First-principles data

[HSE06 hybrid DFT] Cu₂GeS₂Te₂Zn [P1]: calculated E_gap = 1.10 eV
[TASK] ClFO₉Pb₂Ti₄ [Cm]: calculated E_gap = 2.95 eV
[HSE06 hybrid DFT] TiPt2Al [P4/mmm], (110) surface, 6.0 Å film: calculated E_gap = 0.00 eV
[r2SCAN meta-GGA] FeAl3 [P42/mnm]: calculated E_gap = 0.26 eV